Computed values

According to DFT (PBEsol), sodium incorporated on the manganese sublattice in hexagonal GeMn3 (space group P63/mmc, no. 194) (1 in 18) has a density of states within about 0.4 eV of the Fermi energy of 1.138 states/eV per atom, a spin polarization near the Fermi level of 28.27 %, a total magnetization of the cell of 27.15 μ_B and a maximum local spin moment of 1.996 μ_B.
At the DFT (r2SCAN) level, the (100) face of NiScSn (space group Pnma, no. 62) (9.9 Å film) shows a density of states within about 0.2 eV of the Fermi energy of 0.487 states/eV per atom.
At the optB86b-vdW level, a sheet of SbAsTe3 (space group C2/m) (1 layer) shows an ionization potential of 4.8 eV.
According to DFT (PBEsol), the (010) surface of MgLa2IrO6 (space group P21/c) (8.4 Å film) has a net magnetization of 0.1 μB/atom.
According to hybrid DFT (HSE06), InN8Sc4Y3 (space group Cm, no. 8) has a theoretical widest DOS gap near the Fermi level E_F of 1.453 eV and a theoretical electronic gap between occupied and empty levels of 1.453 eV.
At the DFT (PBEsol) level, hydrogen incorporated on the oxygen sublattice (site 5 of 5) in y-O7Si2Y2 (1 in 28) shows a substitutional energy of 6.5 eV.
At the DFT (r2SCAN) level, the (010) surface of TaW5Mo (space group Fmm2) (11.2 Å film) shows a WF of 4.8 eV.
At the DFT (PBEsol) level, the (010) surface of Al2NP (space group Cm) (5.2 Å film) shows an electron affinity (EA) of 4.4 eV.
At the DFT (r2SCAN) level, BiBrClO4SbSr2 (space group Pm, no. 6) shows an electron band mass of 0.91 m0.
According to DFT (r2SCAN), scandium incorporated on the titanium sublattice in Ruddlesden–Popper O7Sr3Ti2 (1 in 8) (remark: doubtful: the moment doesn't fit the electron count, so bands are partly filled on this k-mesh) has a total magnetization of the cell of 0.817 μ_B and a maximum local spin moment of 0.096 μ_B.
At the r²SCAN+D3(BJ) level, aluminum incorporated on the titanium sublattice in δ′-NTi2 (1 in 20) shows a substitutional energy of 1.6 eV.
According to DFT (PBEsol), the (010) surface of Ru3Ga2Al (space group Cmmm) (19.0 Å film) has a surface energy per unit area of 2.0 J m⁻².